r2SCAN+D4 predicts that a (0001)-oriented surface of joséite-B (Bi4Te2S) has a surface energy of 0.17 J/m2.
r2SCAN meta-GGA predicts that CuCsSe2 (P21/c) has a bulk modulus of 23 GPa.
r2SCAN, from the optical spectrum gives Al4Co5Fe (P4/mmm) a plasma energy of the free electrons of 3.76 eV.
r2SCAN meta-GGA gives BaTiO3 (barium titanate) (Amm2) a magnetic moment of 0.00 μB/atom.
r2SCAN meta-GGA gives TbNi3CuB (P6/mmm) a bulk modulus of 162 GPa.
Boltzmann equation in r2SCAN predicts that CdMgSi2P4 (I-4) (temperature: 300, grain: 50) has a mean lattice thermal conductivity at 300 K by the Boltzmann equation in r2SCAN of 13.51 W/(m K), a lattice thermal conductivity in its worst direction at 300 K by the Boltzmann equation in r2SCAN of 12.71 W/(m K), a ratio of the best direction's lattice thermal conductivity to the worst's at 300 K by the Boltzmann equation in r2SCAN of 1.09, a mean width of the phonons, as a share of their frequency, at 300 K by the Boltzmann equation in r2SCAN of 0.74 %, a share of the lattice thermal conductivity that is tunnelling between modes at 300 K by the Boltzmann equation in r2SCAN of 0.76 % and a mean lattice thermal conductivity in grains of 50 nm at 300 K by the Boltzmann equation in r2SCAN of 4.05 W/(m K).
r2SCANh gives Ga2SiSe (I-42d) a calculated band gap of 1.85 eV.
Meep, on r2SCAN gives IrSrGe3 (I4mm) a contrast of the mask's dense lines of 93.0 % and a mask's difference in best focus between two pitches of 9.5 nm.
AMSET, without screening, in r2SCAN with spin-orbit coupling predicts that ZnAg2GeTe4 (I-4) (temperature: 600, carriers: electrons, doping: 19) has a Seebeck coefficient with 10¹⁹ electrons per cm³ at 600 K by AMSET of -227 μV/K.
r2SCAN meta-GGA predicts that InAgTi4 (Cmmm) has a volume of 17.9 Å³/atom.
Boltzmann equation in r2SCAN, with Pb's mass set to 87.6 gives PbSb2O6 (lead metaantimonate) (P-31m) (temperature: 300, mass of: Pb, mass: 87.6) a share of the lattice thermal conductivity that is tunnelling between modes at 300 K by the Boltzmann equation in r2SCAN, with one element's mass changed of 3.57 %, a share of the heat-carrying phonons' scattering that is by four-phonon collisions at 300 K by the Boltzmann equation in r2SCAN, with one element's mass changed of 12.6 %, a free path beyond which half of the heat is carried at 300 K by the Boltzmann equation in r2SCAN, with one element's mass changed of 25.9 nm, a lattice thermal conductivity along a at 300 K by the Boltzmann equation in r2SCAN, with one element's mass changed of 9.27 W/(m K), a lattice thermal conductivity along b at 300 K by the Boltzmann equation in r2SCAN, with one element's mass changed of 9.27 W/(m K) and a lattice thermal conductivity along c at 300 K by the Boltzmann equation in r2SCAN, with one element's mass changed of 3.69 W/(m K).
r2SCAN meta-GGA predicts that Al2SiTe (I-42d) has a lattice thermal conductivity in its best direction at 300 K by the Boltzmann equation in r2SCAN of 16.35 W/(m K) and a share of the lattice thermal conductivity in r2SCAN at 300 K that is left in grains of 50 nm of 28.2 %.
linear response in r2SCAN predicts that Zr5ScN4 (C2/m) has an electron-phonon coupling λ of 0.50.
r2SCAN+U predicts that a (01-12)-oriented surface of NiPbF6 (R-3) has an ionization potential of 9.51 eV.
r2SCAN+rVV10 predicts that GaYBa2Te5 (Cmc21) has a density of 5.58 g/cm³, an energy above competing phases of 0 meV/atom and a cohesive energy of 4.26 eV/atom.
r2SCAN meta-GGA predicts that wadsleyite (Mg2SiO4) (Imma) has a lattice thermal conductivity in its best direction at 300 K by the Boltzmann equation in r2SCAN of 24.45 W/(m K) and a rise in the lattice thermal conductivity in r2SCAN at 300 K with one isotope of each element of 1.96 %.
HSEsol, of the electrons alone, at long wavelengths predicts that LiGaSn2Se6 (Cc) has a birefringence of 0.104 and a refractive index of 2.376.
AMSET (on HSE06's bands) predicts that Ag2HgSiTe3Se (P1) (wavelength: 940, thickness: 600, diameter: 5, bias: 1.2, gap: HSE06, bands: hse06) has a mobility of electrons in the photodiode of 245.6 cm²/(V s) and a mobility of holes in the photodiode of 34.6 cm²/(V s).
r2SCAN meta-GGA gives alpha-hafnium oxide phosphate a formation energy of -3.12 eV/atom.
r2SCAN meta-GGA gives CoNbAs (Pnma) a density of 9.01 g/cm³, an energy above competing phases of 32 meV/atom, a cohesive energy of 5.17 eV/atom and a states at Fermi level of 0.40 per eV per atom.
r2SCAN meta-GGA gives Al4CuCe (Cmcm) a density of 4.74 g/cm³, an energy above competing phases of 7 meV/atom, a cohesive energy of 4.11 eV/atom and a states at Fermi level of 0.40 per eV per atom.
r2SCAN meta-GGA predicts that Cu2GeTe3 (copper germanium telluride) (Imm2) has a volume of 27.1 Å³/atom.
r2SCAN meta-GGA gives a (110)-oriented surface of HfCa2O4 (P42/ncm) a surface energy of 1.19 J/m2.
r2SCAN meta-GGA gives BaAgZn (P63/mmc) a density of 5.95 g/cm³, an energy above competing phases of 19 meV/atom, a cohesive energy of 2.38 eV/atom and a states at Fermi level of 0.70 per eV per atom.